DFT results

ordered MnP0.5As0.5 in Pmn21, neutral vacant As site, pure-element reservoirs, 32-atom supercell
functional: BEEF-vdW
remark: doubtful: it includes the strain energy of another functional's geometry
formation energy: 2.13 eV

SrPd2GeP in I4mm, neutral vacant Ge site, pure-element reservoirs, 25-atom supercell
functional: MACE-MPA-0 (machine-learned potential)
formation energy: 0.88 eV

ordered CdS0.875Se0.125 in R3m, neutral H interstitial, pure-element reservoirs, 48-atom supercell
functional: r²SCAN
formation energy: 1.98 eV

La6PtSe3S2 in P-1, neutral vacant La site (next to 2 Pt, 1 S and 3 Se), pure-element reservoirs, 36-atom supercell
functional: SevenNet-0 (machine-learned potential)
formation energy: 2.70 eV

Y2Ni4Ga3Si in P-4m2, neutral Ga vacancy (5-fold site), 30-atom cell, from the pure elements
functional: r²SCAN
formation energy: 2.61 eV

Ca2CoPt3Si4 in P-4m2, neutral vacant Si site (site 2 of 3), pure-element reservoirs, 30-atom supercell
functional: HSE
remark: doubtful: it includes the strain energy of another functional's geometry
formation energy: 1.03 eV

Al6P2AsSb3 in P3m1, neutral P-on-As antisite, 48-atom cell, from the pure elements
functional: optB88-vdW
remark: doubtful: it includes the strain energy of another functional's geometry
formation energy: -0.22 eV

TaRu6Al5 in Cmmm, neutral Ru vacancy (next to 6 Al, 6 Ru and 2 Ta), 36-atom cell, from the pure elements
functional: r2SCAN+SOC
remark: doubtful: it includes the strain energy of another functional's geometry
formation energy: 2.15 eV

Ga2Al6As5Sb3 in Cm, neutral Sb-on-As antisite defect (site 3 of 5), pure-element reservoirs, 48-atom supercell
functional: optB88-vdW
remark: doubtful: it includes the strain energy of another functional's geometry
formation energy: 0.90 eV

Ti10AuSb5 in C2, neutral vacant Sb site (next to 10 Ti), pure-element reservoirs, 32-atom supercell
functional: GGA-PBEsol
formation energy: 4.23 eV

NaSrLaBr6 in P3, neutral vacant Br site (next to 8 Br, 2 La, 1 Na and 1 Sr), pure-element reservoirs, 27-atom supercell
functional: r2SCAN+D3(BJ)
formation energy: 4.02 eV

VTaO4 in I-4m2, neutral vacant O site (next to 1 Ta and 2 V), pure-element reservoirs, 30-atom supercell
functional: SOGGA
remark: doubtful: it includes the strain energy of another functional's geometry
formation energy: 5.32 eV

Y2Ni4SnGe3 in P-4m2, neutral Ge self-interstitial, pure-element reservoirs, 30-atom supercell
functional: r2SCAN+rVV10
formation energy: 2.41 eV

Pb5CdS3Se3 in Pmm2, neutral Li interstitial, pure-element reservoirs, 24-atom supercell
functional: PET-OMAD-S (machine-learned potential)
formation energy: -0.69 eV

ScPt2Zn in I4/mmm, neutral Sc-on-Pt antisite defect, pure-element reservoirs, 32-atom supercell
functional: optB88-vdW
remark: doubtful: it includes the strain energy of another functional's geometry
formation energy: 1.57 eV

Ta6Nb5 in C2/m, neutral Nb-on-Ta antisite (site 1 of 3), 33-atom cell, Ta-rich
functional: GGA-PBEsol
formation energy: -0.02 eV